Crystal	Symmetry	Functional	Result
Br6LaMgRb	P-31c	r2SCAN+rVV10	dNN(Mg–Br) 2.69 angstrom; dNN(La–Br) 2.94 angstrom; dNN(Rb–Br) 3.37 angstrom
FeMoTa2	P4/mmm	DFT (r2SCAN)	dNN(Ta–Fe) 2.72 angstrom; dNN(Ta–Mo) 2.72 angstrom
PTe2Ti2	R-3m	r2SCAN+rVV10	dNN(Ti–P) 2.48 angstrom; dNN(Ti–Te) 2.77 angstrom
La2MgMnSe5	Cmc21	DFT (r2SCAN)	dNN(Mn–Se) 2.46 angstrom; dNN(Mg–Se) 2.65 angstrom; dNN(La–Se) 3.05 angstrom
C15H15NO4	P-1	r2SCAN+rVV10	dNN(H–O) 0.98 angstrom; dNN(C–H) 1.08 angstrom; dNN(C–O) 1.22 angstrom; dNN(C–N) 1.32 angstrom; shortest C–C bond length 1.33 angstrom
AgAs4Ge2Si	Fmm2	DFT (r2SCAN)	dNN(Si–As) 2.36 angstrom; dNN(Ge–As) 2.50 angstrom; dNN(Ag–As) 2.54 angstrom
CoMnSi2	P21	DFT (r2SCAN)	dNN(Co–Si) 2.26 angstrom; dNN(Mn–Si) 2.31 angstrom
Ba3N4U	Fmm2	DFT (r2SCAN)	dNN(U–N) 2.02 angstrom; dNN(Ba–N) 2.79 angstrom
CrMn2B4	Immm	DFT (r2SCAN)	shortest B–B bond length 1.70 angstrom; dNN(Mn–B) 2.14 angstrom; dNN(Cr–B) 2.28 angstrom
CuPt4	I4/m	DFT (r2SCAN)	shortest Pt–Pt bond length 2.70 angstrom; dNN(Pt–Cu) 2.71 angstrom
ordered Hf0.5Zr0.125Ti0.375	Pmm2	DFT (r2SCAN)	shortest Ti–Ti bond length 2.75 angstrom; dNN(Zr–Ti) 2.80 angstrom; dNN(Hf–Ti) 2.88 angstrom; dNN(Hf–Zr) 3.04 angstrom
AcCsI6K2	R3	r2SCAN+rVV10	dNN(Ac–I) 3.28 angstrom; dNN(K–I) 3.42 angstrom; dNN(Cs–I) 3.73 angstrom
AlAuPd4	C2/m	DFT (r2SCAN)	dNN(Pd–Al) 2.64 angstrom; dNN(Au–Al) 2.72 angstrom
BaF7Ta	P21/c	DFT (r2SCAN)	dNN(Ta–F) 1.89 angstrom; dNN(Ba–F) 2.58 angstrom
CaPt5Ga2	Immm	DFT (r2SCAN)	dNN(Pt–Ga) 2.42 angstrom; dNN(Ca–Ga) 3.17 angstrom
SrAsS3	P1	r2SCAN+rVV10	dNN(As–S) 2.15 angstrom; dNN(Sr–S) 2.96 angstrom
Mg3Rh4Ge	P4/mmm	DFT (r2SCAN)	dNN(Mg–Rh) 2.60 angstrom; dNN(Rh–Ge) 2.60 angstrom
Fr2SiCl6	Fm-3m	r2SCAN+rVV10	dNN(Si–Cl) 2.23 angstrom; dNN(Fr–Cl) 3.65 angstrom
Br5RbTl4	Immm	r2SCAN+rVV10	dNN(Tl–Br) 3.29 angstrom; dNN(Rb–Br) 3.32 angstrom
Ca8N4Pt	F-43m	DFT (r2SCAN)	dNN(Ca–N) 2.45 angstrom; dNN(Ca–Pt) 2.66 angstrom
FMn4O7	Cc	r2SCAN+U	dNN(Mn–O) 1.79 angstrom; dNN(Mn–F) 1.97 angstrom
Cs3NaIrO6	R-3c	DFT (r2SCAN)	dNN(Ir–O) 1.88 angstrom; dNN(Na–O) 2.43 angstrom; dNN(Cs–O) 2.96 angstrom
Bi2GeSeY4	P2/m	r2SCAN+rVV10	dNN(Y–Ge) 2.90 angstrom; dNN(Y–Se) 2.97 angstrom; dNN(Y–Bi) 3.08 angstrom
GeS4Th	I41/amd	r2SCAN+rVV10	dNN(Ge–S) 2.20 angstrom; dNN(Th–S) 2.87 angstrom
F9Rb3Zn2	R-3c	DFT (r2SCAN)	dNN(Zn–F) 1.88 angstrom; dNN(Rb–F) 2.91 angstrom
C12H11BrN2O	P-1	r2SCAN+rVV10	dNN(C–H) 1.08 angstrom; dNN(C–N) 1.29 angstrom; dNN(C–O) 1.36 angstrom; shortest C–C bond length 1.37 angstrom; dNN(C–Br) 1.90 angstrom
ordered La3SbTe0.5Se1.5	C2/m	r2SCAN+rVV10	dNN(La–Se) 3.05 angstrom; dNN(La–Sb) 3.19 angstrom; dNN(La–Te) 3.24 angstrom
NOSn2Ti6	C2/m	DFT (r2SCAN)	dNN(Ti–N) 2.01 angstrom; dNN(Ti–O) 2.03 angstrom; dNN(Ti–Sn) 2.72 angstrom
C6H10N4	P21/c	r2SCAN+rVV10	dNN(H–N) 1.03 angstrom; dNN(C–H) 1.09 angstrom; dNN(C–N) 1.29 angstrom
Nb14TiV	P4/mmm	DFT (r2SCAN)	shortest Nb–Nb bond length 2.83 angstrom; dNN(Nb–V) 2.83 angstrom; dNN(Ti–Nb) 2.86 angstrom
CoGeRhZn	F-43m	DFT (r2SCAN)	dNN(Co–Ge) 2.55 angstrom; dNN(Co–Zn) 2.55 angstrom; dNN(Rh–Zn) 2.55 angstrom
La4SbSi	C2/c	DFT (r2SCAN)	dNN(La–Si) 3.12 angstrom; dNN(La–Sb) 3.33 angstrom